Relaxed structures from a DFT study of W on Si's site at the 30° Shockley partial in Si (Fd-3m)

They can include metastable forms and reference structures, such as a clean host or a free molecule. Learned potentials proposed many of the starting structures, and made any amorphous part.

The defect in the perfect supercell (Si575W, charge +1, net moment 2.3 μB), relaxed in r2SCAN:
576
Lattice="20.0042 -18.8602 0 20.0042 18.8602 0 0 0 15.3993" pbc="T T T"
Si 20.005 -16.502 0
Si 22.227 -15.719 0.001
Si 15.559 -13.359 0
Si 22.227 -13.36 0
Si 17.781 -12.575 0
Si 24.449 -12.576 0.001
Si 11.114 -10.216 -0.001
Si 17.782 -10.216 0
Si 24.45 -10.217 -0.001
Si 13.336 -9.431 0
Si 20.004 -9.432 0
Si 26.672 -9.432 0
Si 13.336 -7.073 -0.001
Si 20.003 -7.073 -0.001
Si 26.657 -7.073 0.008
Si 8.891 -6.288 0
Si 15.558 -6.289 0
Si 22.225 -6.288 0
Si 28.876 -6.283 0.017
Si 8.891 -3.93 0
Si 15.558 -3.931 -0.001
Si 22.226 -3.929 0
Si 28.892 -3.926 -0.001
Si 35.566 -3.926 0.002
Si 4.446 -3.145 0
Si 11.113 -3.145 0
Si 17.781 -3.146 0
Si 24.448 -3.144 0
Si 31.108 -3.125 0.013
Si 4.446 -0.787 0
Si 11.114 -0.787 0
Si 17.781 -0.788 0
Si 24.449 -0.785 -0.001
Si 31.113 -0.77 0.008
Si 37.789 -0.785 0.001
Si 0.002 -0.001 0.001
Si 6.668 -0.002 0.001
Si 13.336 -0.002 0
Si 20.003 -0.002 0
Si 26.672 0 0
Si 33.341 0.001 0
Si 6.668 2.356 0
Si 13.336 2.356 -0.001
Si 20.004 2.357 -0.001
Si 26.672 2.358 -0.001
Si 33.341 2.359 0
Si 8.891 3.14 0.001
Si 15.559 3.139 0
Si 22.226 3.142 0
Si 28.894 3.144 0
Si 35.563 3.144 0.001
Si 8.89 5.497 0
Si 15.56 5.496 -0.001
Si 22.227 5.501 -0.001
Si 28.894 5.502 -0.001
Si 11.113 6.284 0.002
Si 17.781 6.284 0
Si 24.449 6.286 0
Si 31.117 6.286 0
Si 11.112 8.64 0.002
Si 17.782 8.643 -0.001
Si 24.45 8.644 -0.001
Si 13.341 9.402 0.008
Si 20.004 9.428 0
Si 26.672 9.429 0
Si 20.008 11.787 0
Si 26.673 11.788 0
Si 15.586 12.577 0.007
Si 22.229 12.572 0
Si 22.228 14.931 -0.001
Si 17.784 15.717 0.002
Si 13.379 11.758 0.065
Si 18.893 -15.718 1.926
Si 18.893 -13.36 1.925
Si 25.561 -13.36 1.925
Si 14.447 -12.574 1.925
Si 21.115 -12.576 1.926
Si 14.447 -10.216 1.924
Si 21.115 -10.217 1.925
Si 27.784 -10.217 1.925
Si 10.002 -9.431 1.925
Si 16.67 -9.432 1.925
Si 23.337 -9.432 1.925
Si 10.003 -7.073 1.924
Si 16.669 -7.074 1.924
Si 23.331 -7.073 1.927
Si 30.004 -7.075 1.927
Si 12.225 -6.288 1.925
Si 18.892 -6.29 1.925
Si 25.55 -6.287 1.931
Si 32.223 -6.282 1.944
Si 5.558 -3.929 1.925
Si 12.225 -3.93 1.924
Si 18.892 -3.931 1.924
Si 25.558 -3.928 1.926
Si 32.23 -3.925 1.925
Si 7.78 -3.145 1.925
Si 14.447 -3.146 1.925
Si 21.114 -3.145 1.925
Si 27.781 -3.143 1.925
Si 34.452 -3.143 1.926
Si 1.113 -0.785 1.925
Si 7.78 -0.787 1.925
Si 14.447 -0.787 1.924
Si 21.115 -0.786 1.924
Si 27.782 -0.784 1.925
Si 34.452 -0.785 1.925
Si 3.335 -0.001 1.926
Si 10.002 -0.002 1.926
Si 16.67 -0.004 1.925
Si 23.337 -0.001 1.925
Si 30.002 0.009 1.931
Si 36.675 -0.001 1.925
Si 3.335 2.358 1.925
Si 10.003 2.355 1.925
Si 16.671 2.354 1.925
Si 23.338 2.357 1.924
Si 30.004 2.365 1.927
Si 36.675 2.358 1.925
Si 5.557 3.142 1.925
Si 12.225 3.14 1.926
Si 18.892 3.141 1.925
Si 25.56 3.142 1.925
Si 32.229 3.144 1.925
Si 12.226 5.497 1.925
Si 18.893 5.5 1.924
Si 25.561 5.501 1.924
Si 32.229 5.502 1.925
Si 7.779 6.285 1.925
Si 14.451 6.271 1.93
Si 21.115 6.285 1.925
Si 27.783 6.287 1.925
Si 14.454 8.625 1.932
Si 21.116 8.644 1.924
Si 27.784 8.645 1.924
Si 10.002 9.428 1.926
Si 16.671 9.427 1.925
Si 23.338 9.429 1.925
Si 16.688 11.787 1.933
Si 23.34 11.788 1.925
Si 18.906 12.573 1.93
Si 25.562 12.572 1.925
Si 18.897 14.932 1.925
Si 21.119 15.716 1.926
Si 20.005 -16.503 3.85
Si 15.558 -13.36 3.85
Si 22.227 -13.359 3.85
Si 11.113 -10.216 3.849
Si 17.781 -10.217 3.85
Si 24.449 -10.216 3.85
Si 13.336 -9.431 3.85
Si 26.672 -9.431 3.85
Si 13.335 -7.074 3.849
Si 8.892 -6.288 3.85
Si 15.557 -6.289 3.85
Si 28.893 -6.288 3.85
Si 8.892 -3.93 3.849
Si 15.558 -3.931 3.849
Si 22.225 -3.929 3.85
Si 28.895 -3.929 3.848
Si 35.565 -3.928 3.849
Si 17.781 -3.147 3.849
Si 31.118 -3.142 3.849
Si 4.447 -0.785 3.85
Si 11.114 -0.787 3.85
Si 17.782 -0.789 3.848
Si 24.448 -0.785 3.85
Si 37.787 -0.786 3.85
Si 20.003 -0.003 3.85
Si 6.669 2.357 3.85
Si 13.337 2.355 3.85
Si 20.004 2.356 3.849
Si 26.671 2.358 3.85
Si 33.34 2.358 3.849
Si 22.226 3.142 3.85
Si 8.891 5.5 3.85
Si 22.227 5.5 3.849
Si 11.114 6.284 3.85
Si 24.449 6.285 3.849
Si 11.114 8.643 3.849
Si 17.782 8.643 3.85
Si 24.45 8.644 3.849
Si 13.336 9.427 3.848
Si 26.672 9.429 3.85
Si 26.675 11.788 3.849
Si 15.56 12.573 3.849
Si 17.783 15.716 3.85
Si 22.227 -15.718 3.85
Si 17.781 -12.575 3.85
Si 24.449 -12.575 3.85
Si 20.003 -9.432 3.85
Si 20 -7.074 3.85
Si 26.67 -7.072 3.85
Si 22.221 -6.289 3.852
Si 4.447 -3.144 3.85
Si 11.114 -3.145 3.85
Si 24.447 -3.144 3.851
Si 31.117 -0.784 3.85
Si 0.001 -0.001 3.85
Si 6.669 -0.001 3.85
Si 13.336 -0.003 3.85
Si 26.671 0 3.851
Si 33.34 0 3.85
Si 8.891 3.142 3.85
Si 15.561 3.135 3.853
Si 28.893 3.146 3.852
Si 35.563 3.142 3.85
Si 15.562 5.491 3.853
Si 28.894 5.504 3.85
Si 17.782 6.283 3.85
Si 31.117 6.286 3.85
Si 20.005 9.428 3.85
Si 13.337 11.787 3.858
Si 20.012 11.787 3.853
Si 22.233 12.572 3.852
Si 22.23 14.931 3.85
Si 18.893 -15.719 5.775
Si 18.893 -13.36 5.774
Si 25.562 -13.359 5.774
Si 14.446 -12.575 5.775
Si 21.115 -12.575 5.775
Si 14.447 -10.217 5.774
Si 21.115 -10.216 5.774
Si 27.784 -10.216 5.774
Si 10.002 -9.431 5.775
Si 16.669 -9.432 5.775
Si 23.337 -9.432 5.775
Si 10.002 -7.073 5.774
Si 16.667 -7.074 5.774
Si 23.336 -7.073 5.774
Si 30.005 -7.072 5.774
Si 12.225 -6.289 5.775
Si 18.889 -6.289 5.775
Si 25.558 -6.288 5.774
Si 32.227 -6.286 5.774
Si 5.559 -3.929 5.774
Si 12.225 -3.931 5.774
Si 18.891 -3.931 5.774
Si 25.561 -3.929 5.774
Si 32.229 -3.928 5.773
Si 7.781 -3.144 5.775
Si 14.447 -3.147 5.775
Si 21.113 -3.145 5.775
Si 27.784 -3.145 5.775
Si 34.452 -3.144 5.774
Si 1.112 -0.786 5.774
Si 7.781 -0.786 5.774
Si 14.448 -0.789 5.774
Si 21.114 -0.786 5.774
Si 27.783 -0.786 5.774
Si 34.452 -0.786 5.774
Si 3.335 -0.001 5.775
Si 10.003 -0.002 5.775
Si 16.671 -0.008 5.775
Si 23.336 -0.001 5.775
Si 30.005 0.001 5.775
Si 36.674 -0.001 5.775
Si 16.673 2.349 5.774
Si 3.335 2.358 5.774
Si 10.003 2.357 5.774
Si 23.337 2.358 5.774
Si 30.005 2.359 5.774
Si 36.675 2.357 5.774
Si 5.557 3.142 5.775
Si 12.225 3.141 5.775
Si 18.893 3.14 5.775
Si 25.559 3.143 5.775
Si 32.228 3.143 5.775
Si 12.225 5.499 5.774
Si 18.895 5.499 5.774
Si 25.561 5.502 5.774
Si 32.228 5.501 5.774
Si 7.78 6.285 5.775
Si 14.448 6.283 5.774
Si 21.116 6.284 5.774
Si 27.782 6.288 5.775
Si 14.448 8.642 5.774
Si 21.117 8.643 5.774
Si 27.783 8.646 5.774
Si 10.002 9.429 5.774
Si 16.67 9.429 5.774
Si 23.339 9.428 5.775
Si 16.671 11.787 5.774
Si 23.345 11.787 5.774
Si 18.894 12.572 5.775
Si 25.566 12.572 5.775
Si 18.895 14.931 5.774
Si 21.117 15.715 5.775
Si 20.005 -16.503 7.699
Si 22.227 -15.718 7.7
Si 15.558 -13.36 7.699
Si 22.227 -13.359 7.699
Si 17.781 -12.575 7.7
Si 24.449 -12.575 7.7
Si 11.113 -10.216 7.699
Si 17.781 -10.217 7.699
Si 24.449 -10.216 7.699
Si 13.336 -9.431 7.7
Si 20.003 -9.432 7.7
Si 26.672 -9.431 7.699
Si 13.335 -7.074 7.7
Si 20 -7.074 7.698
Si 26.67 -7.072 7.698
Si 8.892 -6.288 7.7
Si 15.557 -6.289 7.7
Si 22.221 -6.288 7.697
Si 28.893 -6.288 7.699
Si 8.892 -3.93 7.7
Si 15.558 -3.931 7.7
Si 22.225 -3.929 7.699
Si 28.895 -3.929 7.7
Si 35.564 -3.928 7.699
Si 4.447 -3.144 7.7
Si 11.114 -3.145 7.7
Si 17.781 -3.147 7.7
Si 24.447 -3.144 7.698
Si 31.118 -3.143 7.699
Si 4.447 -0.786 7.699
Si 11.114 -0.787 7.699
Si 17.782 -0.789 7.7
Si 24.448 -0.785 7.699
Si 31.117 -0.784 7.698
Si 37.787 -0.786 7.699
Si 0 -0.001 7.7
Si 6.669 -0.001 7.7
Si 13.336 -0.003 7.7
Si 20.003 -0.003 7.7
Si 26.67 0 7.699
Si 33.34 0 7.699
Si 6.669 2.357 7.699
Si 13.337 2.354 7.699
Si 20.004 2.356 7.7
Si 26.671 2.359 7.699
Si 33.34 2.358 7.699
Si 8.891 3.142 7.7
Si 15.561 3.134 7.697
Si 22.226 3.142 7.7
Si 28.892 3.146 7.698
Si 35.563 3.142 7.7
Si 8.891 5.5 7.699
Si 15.563 5.49 7.694
Si 22.227 5.501 7.699
Si 28.894 5.504 7.698
Si 11.114 6.284 7.7
Si 17.782 6.283 7.699
Si 24.449 6.286 7.7
Si 31.117 6.286 7.7
Si 11.114 8.643 7.699
Si 17.782 8.643 7.698
Si 24.45 8.644 7.699
Si 13.336 9.427 7.7
Si 20.005 9.428 7.699
Si 26.672 9.43 7.7
Si 13.337 11.787 7.688
Si 20.013 11.787 7.694
Si 26.674 11.788 7.7
Si 15.56 12.574 7.699
Si 22.233 12.572 7.697
Si 22.23 14.931 7.699
Si 17.783 15.716 7.7
Si 18.893 -15.719 9.625
Si 18.892 -13.36 9.624
Si 25.561 -13.36 9.624
Si 14.447 -12.574 9.624
Si 21.114 -12.576 9.625
Si 14.447 -10.216 9.624
Si 21.115 -10.217 9.624
Si 27.783 -10.217 9.624
Si 10.002 -9.431 9.625
Si 16.669 -9.432 9.625
Si 23.337 -9.432 9.624
Si 10.003 -7.073 9.625
Si 16.669 -7.074 9.624
Si 23.33 -7.073 9.621
Si 30.004 -7.075 9.621
Si 12.225 -6.288 9.625
Si 18.891 -6.289 9.625
Si 25.549 -6.287 9.617
Si 32.222 -6.282 9.603
Si 5.558 -3.929 9.624
Si 12.225 -3.93 9.624
Si 18.892 -3.931 9.625
Si 25.558 -3.928 9.622
Si 32.23 -3.925 9.621
Si 7.78 -3.145 9.625
Si 14.447 -3.146 9.625
Si 21.114 -3.145 9.625
Si 27.78 -3.143 9.624
Si 34.453 -3.143 9.624
Si 1.113 -0.786 9.624
Si 7.78 -0.787 9.624
Si 14.447 -0.788 9.624
Si 21.115 -0.786 9.624
Si 27.782 -0.784 9.623
Si 34.452 -0.785 9.624
Si 3.335 -0.001 9.625
Si 10.002 -0.003 9.625
Si 16.67 -0.004 9.625
Si 23.337 -0.001 9.625
Si 30.001 0.009 9.617
Si 36.675 -0.001 9.625
Si 3.335 2.357 9.624
Si 10.003 2.355 9.624
Si 16.671 2.354 9.624
Si 23.338 2.358 9.624
Si 30.004 2.365 9.622
Si 36.675 2.358 9.624
Si 5.557 3.142 9.625
Si 12.225 3.139 9.624
Si 18.892 3.141 9.625
Si 25.56 3.143 9.625
Si 32.229 3.144 9.624
Si 12.226 5.496 9.623
Si 18.893 5.5 9.624
Si 25.561 5.501 9.624
Si 32.229 5.502 9.624
Si 7.779 6.285 9.625
Si 14.452 6.27 9.618
Si 21.115 6.285 9.624
Si 27.783 6.287 9.625
Si 14.453 8.624 9.614
Si 21.116 8.644 9.624
Si 27.784 8.645 9.624
Si 10.001 9.428 9.623
Si 16.67 9.427 9.624
Si 23.338 9.429 9.624
Si 16.688 11.786 9.614
Si 23.34 11.788 9.624
Si 18.906 12.572 9.619
Si 25.562 12.572 9.625
Si 18.897 14.931 9.623
Si 21.119 15.716 9.624
Si 20.005 -16.503 11.549
Si 22.227 -15.719 11.549
Si 15.558 -13.359 11.549
Si 22.226 -13.36 11.549
Si 17.781 -12.575 11.55
Si 24.448 -12.576 11.549
Si 11.113 -10.216 11.549
Si 17.781 -10.216 11.549
Si 24.449 -10.217 11.549
Si 13.336 -9.431 11.55
Si 20.004 -9.432 11.55
Si 26.671 -9.432 11.549
Si 13.336 -7.073 11.549
Si 20.003 -7.074 11.549
Si 26.656 -7.073 11.54
Si 8.891 -6.288 11.55
Si 22.225 -6.288 11.549
Si 28.874 -6.283 11.532
Si 8.892 -3.93 11.549
Si 15.558 -3.931 11.549
Si 22.226 -3.929 11.549
Si 28.891 -3.926 11.548
Si 35.567 -3.926 11.546
Si 4.446 -3.145 11.55
Si 11.114 -3.145 11.55
Si 17.781 -3.146 11.55
Si 24.448 -3.144 11.549
Si 31.107 -3.125 11.532
Si 4.446 -0.787 11.549
Si 11.114 -0.787 11.549
Si 17.781 -0.788 11.549
Si 24.449 -0.785 11.549
Si 31.113 -0.769 11.54
Si 37.789 -0.785 11.548
Si 0.002 -0.001 11.549
Si 6.668 -0.002 11.55
Si 13.336 -0.002 11.55
Si 20.003 -0.002 11.55
Si 26.671 0 11.549
Si 33.341 0.001 11.549
Si 6.668 2.356 11.549
Si 13.336 2.356 11.549
Si 20.004 2.357 11.549
Si 26.672 2.358 11.549
Si 33.341 2.359 11.549
Si 8.89 3.14 11.549
Si 15.559 3.139 11.549
Si 22.226 3.142 11.55
Si 28.893 3.145 11.55
Si 35.563 3.144 11.549
Si 8.89 5.497 11.549
Si 15.56 5.496 11.548
Si 22.227 5.501 11.549
Si 28.894 5.502 11.549
Si 11.113 6.283 11.548
Si 17.781 6.284 11.549
Si 24.449 6.286 11.549
Si 31.117 6.286 11.55
Si 11.111 8.64 11.546
Si 17.782 8.643 11.548
Si 24.45 8.644 11.549
Si 13.342 9.4 11.539
Si 20.004 9.428 11.549
Si 26.672 9.429 11.55
Si 13.381 11.756 11.478
Si 20.008 11.787 11.548
Si 26.673 11.788 11.549
Si 15.587 12.577 11.541
Si 22.229 12.572 11.549
Si 22.228 14.931 11.549
Si 17.784 15.716 11.548
Si 15.558 -6.289 11.55
Si 18.896 -15.715 13.475
Si 18.894 -13.358 13.474
Si 25.555 -13.368 13.474
Si 14.447 -12.574 13.475
Si 21.116 -12.574 13.475
Si 14.447 -10.217 13.474
Si 21.116 -10.216 13.474
Si 27.773 -10.234 13.473
Si 10.002 -9.431 13.475
Si 16.67 -9.432 13.475
Si 23.338 -9.431 13.475
Si 10.002 -7.073 13.474
Si 16.669 -7.074 13.474
Si 23.338 -7.072 13.474
Si 29.926 -7.102 13.473
Si 12.224 -6.288 13.475
Si 18.891 -6.289 13.475
Si 25.559 -6.287 13.474
W 32.231 -6.293 13.47
Si 5.558 -3.929 13.474
Si 12.225 -3.93 13.474
Si 18.892 -3.931 13.474
Si 25.56 -3.928 13.474
Si 32.23 -3.85 13.471
Si 7.78 -3.145 13.475
Si 14.447 -3.145 13.475
Si 21.114 -3.145 13.475
Si 27.782 -3.143 13.474
Si 34.471 -3.126 13.474
Si 1.111 -0.788 13.474
Si 7.78 -0.786 13.474
Si 14.447 -0.787 13.474
Si 21.115 -0.786 13.474
Si 27.783 -0.784 13.474
Si 34.464 -0.77 13.474
Si 3.333 -0.004 13.475
Si 10.002 -0.002 13.475
Si 16.67 -0.003 13.475
Si 23.337 -0.001 13.475
Si 30.005 0.002 13.474
Si 36.684 0.008 13.475
Si 3.332 2.354 13.474
Si 10.003 2.356 13.474
Si 16.671 2.354 13.474
Si 23.338 2.358 13.474
Si 30.006 2.359 13.474
Si 36.678 2.364 13.474
Si 5.553 3.136 13.475
Si 12.225 3.142 13.475
Si 18.892 3.141 13.475
Si 25.56 3.143 13.475
Si 32.229 3.143 13.475
Si 12.225 5.501 13.474
Si 18.893 5.5 13.474
Si 25.561 5.501 13.474
Si 32.229 5.501 13.474
Si 7.772 6.272 13.475
Si 14.449 6.282 13.474
Si 21.115 6.285 13.474
Si 27.783 6.287 13.474
Si 14.451 8.639 13.473
Si 21.116 8.644 13.474
Si 27.784 8.645 13.474
Si 9.991 9.402 13.474
Si 16.671 9.427 13.474
Si 23.338 9.429 13.474
Si 16.676 11.784 13.473
Si 23.34 11.788 13.474
Si 18.896 12.571 13.474
Si 25.562 12.572 13.475
Si 18.893 14.93 13.474
Si 21.115 15.714 13.475
